formula & symmetry & functional & result & experiment \\
\hline
monoclinic SrBiFeTiO$_6$ & Pc & r2SCAN+U & E$_f$ -2.47 eV/atom & - \\
orthorhombic YNiBeB & Cmcm & r2SCAN meta-GGA & cell volume per atom 12.7 Å3/atom & - \\
Cu2S & Pn-3m & HSE06 hybrid DFT & calculated minimum direct band gap 2.60 eV & Cu2S (γ (chalcocite), P21/c): smallest direct gap 1.7 eV (film, 300 K, transmission and reflection) \\
tetragonal KCd$_2$AlTe$_4$ & I-42m & r2SCAN+rVV10 & lowest optical phonon frequency at Γ 24 cm-1; frequency of the highest phonon mode 340 cm-1 & - \\